trigonal AlGaInP3 in P3m1, -2.25% uniaxial strain along [1-100] / PET-OMAD-S (machine-learned potential) (remark: without LO-TO splitting) / highest zone-center phonon frequency: 429 cm-1
cubic aluminium antimonide, at 3 GPa / PBE0@PBE / calculated smallest direct gap: 3.260 eV; vs experiment: AlSb (F-43m) at ambient pressure: smallest direct gap = 2.15 eV
Ti4PdPt3Sn4 in P-43m / PBEsol / volume: 19 Å³/atom
hexagonal SnFe3, +1% biaxial strain in the (0001) plane, other dimensions held / PBE / mean distance to the nearest neighbour: 2.548 Å / shortest distance from Sn to its first shell of neighbours: 2.764 Å / longest distance from Sn to its first shell of neighbours: 2.781 Å
hexagonal Y2BeAs2Te in P-6m2 / r²SCAN / formation energy: -1.1 eV/atom
rhombohedral TaVC2 in R-3m / PBE / density of states within about 0.2 eV of the Fermi level: 0.415 states/eV per atom / mean Fermi velocity: 4.842 10⁵ m/s
simple cubic elemental antimony / vdW-DF-cx (remark: doubtful) / density of states within about 0.2 eV of the Fermi level: 0.495 states/eV per atom
cubic perovskite barium metatitanate, -0.5% uniaxial strain along [110] / GLLB-SC / calculated smallest direct gap: 3.751 eV; vs experiment: unstrained BaTiO3 (Pm-3m): band gap = 3.41 eV (thermal gap from high-temperature equilibrium conductivity (above 600 C), conductivity minimum vs PO2)
fluorite-type scandium(II) hydride / revPBE / density of states within about 0.2 eV of the Fermi level: 0.234 states/eV per atom / mean Fermi velocity: 5.613 10⁵ m/s
wurtzite manganese mononitride / AM05 / density of states within about 0.2 eV of the Fermi level: 0.818 states/eV per atom / mean Fermi velocity: 2.720 10⁵ m/s / spin polarisation near the Fermi level: -41.01 % / largest spin moment on one atom: 1.240 μB / energy relative to the zinc blende structure: 112.5 meV/atom; vs experiment: MnN (θ, tetragonally distorted rocksalt, I4/mmm): ordered moment = 3.3 μB (for Mn, 298 K, neutron powder diffraction)
B2PN, sheet, +1.6% uniaxial strain along a shortest lattice vector / HSE06 / electron affinity: 2.8 eV
orthorhombic AlIn2N3 in Cmc21, -3% uniaxial strain along [010] / HSE06 / calculated smallest direct gap: 2.041 eV
rhombohedral Zr3CN in R3c / PET-OMat-S (machine-learned potential) / bulk modulus: 176 GPa
rhombohedral Sc2YLuO6 in R32 / HSE06 / calculated band gap: 5.2 eV
matlockite-type CaFCl / HSE06@PBE / calculated band gap: 7.4 eV
Mg2SnSe6O, sheet / HSE06@PBE (remark: doubtful) / ionization energy: 6.8 eV